{"formula": "MnRhP", "sg": "Pnma, no. 62", "case": "(010)-oriented surface, 5.4 Å thick", "xc": "PET-OMat-S (machine-learned potential)", "surface energy [J/m2]": 1.64}
{"formula": "aluminum", "sg": "P4132, no. 213", "case": "(001)-oriented surface, 6.9 Å thick", "xc": "r2SCAN+D4", "density of states within about 0.2 eV of the Fermi level [states/eV per atom]": 0.416}
{"formula": "MgBi2O6", "sg": "P42/mnm", "case": "(001) surface, 4.9 Å film", "xc": "MVS", "electron affinity [eV]": 5.68}
{"formula": "Sr2Ir", "case": "(110) thin film, t ≈ 8 Å, outermost Ir atoms replaced with Rh", "xc": "rev-vdW-DF2", "calculated band gap [eV]": 0.00}
{"formula": "V3C2", "sg": "R-3c, no. 167", "case": "(0001)-oriented surface, 4.6 Å thick", "xc": "DFT-PBEsol", "density of states within about 0.2 eV of the Fermi level [states/eV per atom]": 0.717}
{"formula": "LaTa2Ru3", "sg": "P4/mmm, no. 123", "case": "neutral Ru self-interstitial, 24-atom host supercell, chemical potentials taken from the elemental phases", "xc": "DFT-HSE06", "remark": "doubtful: it includes the strain energy of another functional's geometry", "formation energy [eV]": 3.79}
{"formula": "Pt2Cu2Al", "sg": "R-3m, no. 166", "case": "neutral missing Al atom, 35-site supercell", "xc": "DFT-PBEsol", "density of states within about 0.4 eV of the Fermi level [states/eV per atom]": 0.571}
{"formula": "ordered Mg0.6Zn0.4", "sg": "C2/m, no. 12", "case": "substitutional Al on the Zn site, site fraction 1/12", "xc": "PET-MAD-S 1.6 (machine-learned potential)", "substitution energy [eV]": 0.33}
{"formula": "Pt4Cu3Al", "sg": "C2/m, no. 12", "xc": "EAM (force field)", "remark": "doubtful: it relaxed to a cell whose proportions differ from the given one's by over 8%", "shear modulus (Hill average) [GPa]": 54.76, "Young's modulus (Hill average) [GPa]": 150.1, "elastic constant C11 [GPa]": 248.9, "elastic constant C12 [GPa]": 173.4, "elastic constant C13 [GPa]": 171.6, "elastic constant C33 [GPa]": 214.9}
{"formula": "RhAl2", "sg": "P-62m", "case": "(10-10) surface, 18.4 Å film", "xc": "DFT-PBEsol", "density of states within about 0.2 eV of the Fermi level [states/eV per atom]": 0.382}
{"formula": "Rh2NiGa3", "sg": "P4/mmm, no. 123", "case": "neutral missing Ni atom, 24-atom host supercell, chemical potentials taken from the elemental phases", "xc": "DFT-HSE06", "remark": "doubtful: it includes the strain energy of another functional's geometry", "formation energy [eV]": 0.52}
{"formula": "MoZnInF6", "sg": "P312, no. 149", "case": "(11-20)-oriented surface, 5.5 Å thick", "xc": "DFT-PBEsol", "surface energy [J/m2]": 0.47}
{"formula": "ZrNb2VN4", "sg": "Pmm2, no. 25", "xc": "PET-OMAD-S (machine-learned potential)", "formation energy [eV/atom]": -1.42}
{"formula": "Mg2CdZnTe4", "sg": "R3m, no. 160", "case": "(11-20)-oriented surface, 9.0 Å thick", "xc": "DFT-PBEsol", "surface energy [J/m2]": 0.30}
{"formula": "MgZn2WO6", "sg": "R3, no. 146", "case": "substitutional Cu on the Zn site (3-fold site), site fraction 1/8", "xc": "r2SCAN+D3(BJ)", "remark": "doubtful: the run may have ended in a false, metastable or unconverged electronic or spin state", "substitution energy [eV]": 2.61}
{"formula": "MgSe2", "sg": "C2/m", "case": "(100) surface, 9.2 Å film", "xc": "DFT-PBEsol", "surface energy [J/m2]": 0.27}
{"formula": "MgMnF4", "sg": "C2/c", "case": "(110) surface, 9.2 Å film", "xc": "r2SCAN+rVV10", "surface energy [J/m2]": 0.76}
{"formula": "MoCoNi2Si5", "sg": "I-4m2, no. 119", "case": "neutral Mo-on-Co antisite defect, 45-site supercell", "xc": "AM05", "density of states within about 0.4 eV of the Fermi level [states/eV per atom]": 0.416}
{"formula": "NbNi2", "sg": "Fd-3m, no. 227", "case": "substitutional Mn on the Ni site, site fraction 1/16", "xc": "DFT-r2SCAN", "density of states within about 0.4 eV of the Fermi level [states/eV per atom]": 0.997, "spin polarisation near the Fermi level [%]": 8.51, "net spin moment of the cell [μB]": 13.22, "largest spin moment on one atom [μB]": 3.032}
{"formula": "LaIrSiN", "sg": "P4/nmm", "xc": "DFT-r2SCAN", "lattice constant a [Å]": 4.017, "lattice constant c [Å]": 8.222}
{"formula": "Sc2IrCo", "sg": "Fm-3m, no. 225", "case": "(110)-oriented surface, 4.4 Å thick", "xc": "HISS", "density of states within about 0.2 eV of the Fermi level [states/eV per atom]": 0.539, "spin polarisation near the Fermi level [%]": 8.04, "largest spin moment on one atom [μB]": 1.858}
{"formula": "InGa2Al3Sb6", "sg": "R3, no. 146", "xc": "DFT (LDA)", "remark": "doubtful: it includes the strain energy of another functional's geometry", "formation energy [eV/atom]": -0.12}
{"formula": "Ti4C3S", "sg": "P63/mmc, no. 194", "xc": "SevenNet-l3i5 (machine-learned potential)", "shear modulus (Hill average) [GPa]": 128.5, "Young's modulus (Hill average) [GPa]": 320.0, "elastic constant C11 [GPa]": 374.0, "elastic constant C12 [GPa]": 117.2, "elastic constant C13 [GPa]": 135.5, "elastic constant C33 [GPa]": 361.0}
{"formula": "Hf3SnSe8", "sg": "P2/m", "case": "sheet, 2 layers", "xc": "r2SCAN+rVV10", "electron affinity [eV]": 5.82}
{"formula": "Ga3Al2As3PSb", "sg": "C2, no. 5", "xc": "DFT-HSE06", "energy of mixing from Ga3Al2P4Sb and Ga3Al2As4Sb in the Imm2 structure [meV/atom]": 3.449}
{"formula": "CrNbCN", "sg": "R3m", "case": "(11-20) surface, 4.6 Å film", "xc": "HSE12s", "calculated band gap [eV]": 0.00}
{"formula": "PtPd5", "sg": "P-6m2, no. 187", "xc": "PET-OMAD-S (machine-learned potential)", "elastic constant C44 [GPa]": 28.61, "Poisson's ratio (Hill average)": 0.411, "longitudinal speed of sound in a polycrystal [km/s]": 4.370, "transverse speed of sound in a polycrystal [km/s]": 1.699, "elastic Debye temperature [K]": 234.3}
{"formula": "BaIrPtGa2", "sg": "P4/nmm, no. 129", "xc": "DFT-r2SCAN", "volume [Å³/atom]": 20.5}
{"formula": "Mo4SSe2Te5", "sg": "Cm, no. 8", "case": "neutral missing Mo atom (site 1 of 4), 24-site supercell", "xc": "r2SCAN+rVV10", "calculated gap between filled and empty levels [eV]": 0.039}
{"formula": "PtTe", "sg": "R-3m, no. 166", "case": "substitutional Mg on the Pt site, 12.5% Mg doping", "xc": "DFT-HSE06", "density of states within about 0.4 eV of the Fermi level [states/eV per atom]": 0.405}
{"formula": "Ta3Mo2Fe", "sg": "P4/mmm, no. 123", "case": "(101)-oriented surface, 9.0 Å thick", "xc": "DFT-HSE06", "remark": "doubtful: it includes the strain energy of another functional's geometry", "surface energy [J/m2]": 3.10}
{"formula": "La2Pt2SbP", "sg": "P3m1, no. 156", "case": "(11-20)-oriented surface, 4.4 Å thick", "xc": "PET-OMat-S (machine-learned potential)", "surface energy [J/m2]": 0.80}